First-principles data

Formula  Symmetry  Functional  Elastic constant C13 [GPa]  Elastic constant C33 [GPa]  Elastic constant C44 [GPa]  Poisson's ratio (Hill average)  Longitudinal speed of sound in a polycrystal [km/s]  Transverse speed of sound in a polycrystal [km/s]
Zr$_2$WAl  P4/mmm, tetragonal  r²SCAN  97.89  178.9  65.02  0.304  5.014  2.663